First-principles data

We ran GW (G₀W₀@PBEsol) on LiC (Immm, orthorhombic) (-0.75% (100) biaxial strain) and found that its calculated direct gap Eg,dir is 5.559 eV.